When an O atom (neighbours Ga at 1.85 Å (which has 3 O), Ga at 1.87 Å (5 O), Zn at 1.90 Å (4 O); 2.91 Å from the defect) at interstitial H (charge -1; as H on metal; nearest metals Ga at 1.5 Å, In at 3.0 Å, Ga at 3.2 Å, Ga at 3.4 Å and Ga at 3.5 Å) in amorphous InGaZnO4 with a low mass density of 4.75 g cm⁻³ is calculated with HSE06 on r2SCAN geometries (remark: such values missed their lab check; a learned potential made the glass; usually not the lowest form at this charge), the nuclear quadrupole coupling constant C_Q of ¹⁷O is 6.36 MHz and the EFG tensor asymmetry is 0.22.
We ran LAK on r2SCAN geometries on an O atom (bonded to 1 In and 2 Ga; 3.09 Å from the defect) at interstitial H (charge -1; as a hydroxyl; nearest metals Ga at 2.5 Å, In at 2.7 Å, In at 3.0 Å, In at 3.0 Å and In at 3.3 Å) in amorphous In-Ga-Zn oxide (In:Ga:Zn = 3:1:1) (remark: such values missed their lab check; a learned potential made the glass; it may ionize in a larger cell; metals trap two of the electrons, and in HSE06 such forms are almost never as stable as charge +1; includes a lasting rearrangement of the glass) and found that its nuclear quadrupole coupling constant C_Q of ¹⁷O is 5.08 MHz.
We ran HSE06 on r2SCAN geometries on an O atom (bonded to 2 Ga and 1 Zn; 3.02 Å from the defect) at an O vacancy (charge 0; the missing O was bonded to 1 In, 2 Ga and 1 Zn; nearest metals In at 1.4 Å, Ga at 1.8 Å, Zn at 2.5 Å, Ga at 2.5 Å and Ga at 3.5 Å) in amorphous InGaZnO_x (In/Ga/Zn molar ratio 1/2/1) (remark: such values missed their lab check; a learned potential made the glass) and found that its nuclear quadrupole coupling constant C_Q of ¹⁷O is 4.74 MHz.
We ran LAK on r2SCAN geometries on an O atom (bonded to 1 In and 2 Ga; 3.91 Å from the defect) at interstitial H (charge +1; as a hydroxyl; nearest metals Zn at 2.2 Å, Zn at 2.4 Å, Ga at 2.4 Å, Zn at 2.5 Å and Zn at 2.5 Å) in amorphous In-Ga-Zn oxide (In:Ga:Zn = 1:3:2) (remark: such values missed their lab check; a learned potential made the glass) and found that its nuclear quadrupole coupling constant C_Q of ¹⁷O is 4.85 MHz.
We ran HSE06 on r2SCAN geometries on an O atom (bonded to 1 In, 1 Ga and 1 Zn; to 2 In, 1 Ga and 1 Zn without the defect; 3.04 Å from the defect) at an O vacancy holding two H (charge 0; as two H on metals; the missing O was bonded to 1 Ga and 2 Zn; nearest metals Zn at 1.8 Å, Zn at 1.9 Å, Ga at 2.4 Å, Zn at 3.3 Å and Ga at 3.3 Å) in amorphous InGaZnO_x (In/Ga/Zn molar ratio 1/1/4) (remark: such values missed their lab check; a learned potential made the glass) and found that its nuclear quadrupole coupling constant C_Q of ¹⁷O is 4.47 MHz.
We ran LAK on r2SCAN geometries on an O atom (bonded to 1 In, 1 Ga and 2 Zn; 2.65 Å from the defect) at an O vacancy holding one H (charge -1; as H on metal; the missing O was bonded to 1 In and 2 Ga; nearest metals Ga at 1.5 Å, In at 1.6 Å, Ga at 2.3 Å, Ga at 3.3 Å and Zn at 3.6 Å) in amorphous InGaZnO_x (In/Ga/Zn molar ratio 1/4/1) (remark: such values missed their lab check; a learned potential made the glass; metals trap two of the electrons, and in HSE06 such forms are almost never as stable as charge +1) and found that its nuclear quadrupole coupling constant C_Q of ¹⁷O is 2.19 MHz.
We ran r2SCAN meta-GGA on an O atom (bonded to 4 In at 2.09 to 2.45 Å) in amorphous In-Zn-O with In:Zn = 1:1 (pristine, quenched model 3) (remark: such values missed their lab check; a learned potential made the glass) and found that its nuclear quadrupole coupling constant C_Q of ¹⁷O is -2.17 MHz and its EFG tensor asymmetry is 0.57.
When an O atom (bonded to 3 In and 1 Ga; 2.57 Å from the defect) at interstitial H (charge -1; as H on metal; nearest metals In at 1.9 Å, In at 1.9 Å, Ga at 2.5 Å, Ga at 2.6 Å and In at 3.2 Å) in amorphous In-Ga-O with In:Ga = 2:1 is calculated with HSE06 on r2SCAN geometries (remark: such values missed their lab check; a learned potential made the glass; usually not the lowest form at this charge; includes a lasting rearrangement of the glass), the nuclear quadrupole coupling constant C_Q of ¹⁷O is 2.59 MHz.
When an O atom (bonded to 3 In and 1 Zn at 1.88 to 2.48 Å) in amorphous In-Ga-Zn oxide (In:Ga:Zn = 1:1:2) (defect-free, quenched sample 2) is calculated with r2SCAN with semicore states (remark: such values missed their lab check; a learned potential made the glass), the nuclear quadrupole coupling constant C_Q of ¹⁷O is 3.89 MHz.
When an O atom (bonded to 4 In and 1 Zn at 1.94 to 2.56 Å) in amorphous In-Zn-O with In:Zn = 2:1 (pristine, quenched model 1) is calculated with r2SCAN with semicore states (remark: such values missed their lab check; a learned potential made the glass), the nuclear quadrupole coupling constant C_Q of ¹⁷O is 1.97 MHz.
We ran HSE06 on r2SCAN geometries on an O atom (bonded to 2 In and 1 Ga; to 2 In and 2 Ga without the defect; 3.46 Å from the defect) at interstitial H (charge -1; as a hydroxyl; nearest metals In at 2.4 Å, Ga at 2.5 Å, In at 2.5 Å, In at 2.7 Å and Ga at 3.0 Å) in amorphous In-Ga-O with In:Ga = 1:1 (remark: such values missed their lab check; a learned potential made the glass; metals trap two of the electrons, and in HSE06 such forms are almost never as stable as charge +1; includes a lasting rearrangement of the glass) and found that its nuclear quadrupole coupling constant C_Q of ¹⁷O is 4.54 MHz.
When an O atom (bonded to 4 In; 4.00 Å from the defect) at an O vacancy holding two H (charge +2; as one H on metal and a hydroxyl; the missing O was bonded to 3 In and 1 Zn; nearest metals In at 2.0 Å, Zn at 2.1 Å, In at 2.3 Å, In at 2.7 Å and Ga at 3.1 Å) in amorphous InGaZnO_x (In/Ga/Zn molar ratio 4/2/3) is calculated with HSE06 on r2SCAN geometries (remark: such values missed their lab check; a learned potential made the glass), the nuclear quadrupole coupling constant C_Q of ¹⁷O is -3.63 MHz.
We ran r2SCAN meta-GGA on an O atom (bonded to 3 In; 3.88 Å from the defect) at an O vacancy (charge 0; the missing O was bonded to 4 In; nearest metals In at 1.8 Å, In at 2.2 Å, In at 2.3 Å, In at 2.4 Å and Ga at 3.6 Å) in amorphous In-Ga-O with In:Ga = 3:1 (remark: such values missed their lab check; a learned potential made the glass; the sign means little, as η is near 1) and found that its nuclear quadrupole coupling constant C_Q of ¹⁷O is -3.73 MHz and its EFG tensor asymmetry is 0.90.
When an O atom (bonded to 2 In and 2 Ga; 3.15 Å from the defect) at interstitial H (charge -1; as H on metal; nearest metals Zn at 1.6 Å, In at 1.9 Å, In at 3.0 Å, Zn at 3.3 Å and Zn at 3.3 Å) in amorphous InGaZnO_x (In/Ga/Zn molar ratio 2/2/1) is calculated with r2SCAN meta-GGA (remark: such values missed their lab check; a learned potential made the glass; usually not the lowest form at this charge; includes a lasting rearrangement of the glass), the nuclear quadrupole coupling constant C_Q of ¹⁷O is -1.94 MHz and the EFG tensor asymmetry is 0.52.
We ran LAK on r2SCAN geometries on an O atom (bonded to 4 In; 2.59 Å from the defect) at an O vacancy (charge +2; the missing O was bonded to 4 In; nearest metals In at 2.5 Å, In at 2.6 Å, In at 2.6 Å, In at 2.8 Å and In at 3.3 Å) in amorphous In2O3 (remark: such values missed their lab check; a learned potential made the glass) and found that its nuclear quadrupole coupling constant C_Q of ¹⁷O is 2.32 MHz.
When an O atom (bonded to 1 Ga and 2 Zn; 3.66 Å from the defect) at interstitial H (charge -1; as a hydroxyl; nearest metals Zn at 2.3 Å, Zn at 2.4 Å, Ga at 2.6 Å, Ga at 2.6 Å and Ga at 2.9 Å) in amorphous Ga-Zn-O with Ga:Zn = 1:2 is calculated with LAK on r2SCAN geometries (remark: such values missed their lab check; a learned potential made the glass; metals trap two of the electrons, and in HSE06 such forms are almost never as stable as charge +1), the nuclear quadrupole coupling constant C_Q of ¹⁷O is 4.44 MHz.
We ran r2SCAN meta-GGA on an O atom (bonded to 1 Ga and 2 Zn; 2.01 Å from the defect) at interstitial H (charge -1; as a hydroxyl; nearest metals Zn at 2.5 Å, Zn at 2.6 Å, Zn at 2.7 Å, Ga at 2.8 Å and Ga at 2.8 Å) in amorphous InGaZnO_x (In/Ga/Zn molar ratio 1/3/6) (remark: such values missed their lab check; a learned potential made the glass; metals trap two of the electrons, and in HSE06 such forms are almost never as stable as charge +1) and found that its nuclear quadrupole coupling constant C_Q of ¹⁷O is 5.06 MHz and its EFG tensor asymmetry is 0.62.
We ran HSE06 on r2SCAN geometries on an O atom (bonded to 1 Ga and 2 Zn; to 1 In, 1 Ga and 2 Zn without the defect; 3.75 Å from the defect) at an O vacancy holding one H (charge -1; as H on metal; the missing O was bonded to 2 In and 2 Zn; nearest metals Zn at 2.0 Å, Zn at 2.1 Å, In at 2.1 Å, In at 2.3 Å and In at 3.7 Å) in amorphous In-Ga-Zn oxide (In:Ga:Zn = 5:1:6) (remark: such values missed their lab check; a learned potential made the glass; metals trap two of the electrons, and in HSE06 such forms are almost never as stable as charge +1; includes a lasting rearrangement of the glass) and found that its nuclear quadrupole coupling constant C_Q of ¹⁷O is 4.38 MHz.
When an O atom (bonded to 1 In, 1 Ga and 1 Zn; 3.88 Å from the defect) at interstitial H (charge +1; as a hydroxyl; nearest metals Zn at 2.3 Å, Zn at 2.3 Å, Zn at 2.7 Å, Zn at 2.7 Å and Ga at 2.8 Å) in amorphous In-Ga-Zn oxide (In:Ga:Zn = 2:1:3) is calculated with HSE06 on r2SCAN geometries (remark: such values missed their lab check; a learned potential made the glass; the sign means little, as η is near 1), the nuclear quadrupole coupling constant C_Q of ¹⁷O is 4.41 MHz.
We ran LAK on r2SCAN geometries on an O atom (bonded to 4 Ga; to 3 Ga without the defect; 3.07 Å from the defect) at an O vacancy holding one H (charge -1; as H on metal; the missing O was bonded to 3 Ga; nearest metals Ga at 1.1 Å, Ga at 1.6 Å, Ga at 2.5 Å, Ga at 3.1 Å and Ga at 3.4 Å) in amorphous Ga2O3 (remark: such values missed their lab check; a learned potential made the glass; metals trap two of the electrons, and in HSE06 such forms are almost never as stable as charge +1) and found that its nuclear quadrupole coupling constant C_Q of ¹⁷O is -2.21 MHz.
When an O atom (bonded to 3 In and 1 Zn; 3.77 Å from the defect) at interstitial H (charge -1; as H on metal; nearest metals Zn at 1.8 Å, In at 1.9 Å, Zn at 2.5 Å, In at 2.7 Å and Ga at 3.3 Å) in amorphous In-Ga-Zn oxide (In:Ga:Zn = 3:1:2) is calculated with LAK on r2SCAN geometries (remark: such values missed their lab check; a learned potential made the glass; usually not the lowest form at this charge; includes a lasting rearrangement of the glass), the nuclear quadrupole coupling constant C_Q of ¹⁷O is 2.35 MHz.